Calculations on the (11-20) surface of La2PdNiSb2 in P-6m2 (9.0 Å film) with DFT (PBEsol) yield an IP of 3.90 eV.
With DFT (r2SCAN), we obtain for the (100) surface of K2NiF4-type Ca2SiO4 in I4/mmm (8.9 Å film) an IP of 4.22 eV.
With TASK, we obtain for the (1 0 0) facet of orthorhombic Al$_5$P$_2$AsSb$_2$ in Imm2 (8.2 Å slab) an IP of 5.62 eV.
With SCAN+rVV10, we obtain for the (0 0 1) facet of cubic RaTe in Fm$\bar{3}$m (10.7 Å slab) an IP of 4.40 eV.